Calculated properties

| crystal | method | remark | single-step barrier height in enthalpy at 298 K [kJ/mol] | Gibbs free energy of activation at 298 K and 1 bar (one step) [kJ/mol] | Gibbs free energy of activation at 500 K and 1 bar (one step) [kJ/mol] | Gibbs free energy of activation at 700 K and 1 bar (one step) [kJ/mol] |
|---|---|---|---|---|---|---|
| the gas-phase reaction In(nPr)3 → InH(nPr)2 + propene | ωB97M-V//PBE0-D3(BJ) | not checked against measurements | 143.0 | 142 | 140 | 137 |